Calculated properties

[r2SCAN meta-GGA] Ta5Si3B [P63/mcm]: mean atomic volume = 14.5 Å³/atom
[r2SCAN meta-GGA] Zn2Co3Y [P6/mmm]: mean atomic volume = 14.7 Å³/atom
[r2SCAN meta-GGA] CuLaAsF [P4/nmm]: mean atomic volume = 17.4 Å³/atom
[r2SCAN meta-GGA] Al2InBiS6 [C2/c]: mean atomic volume = 23.1 Å³/atom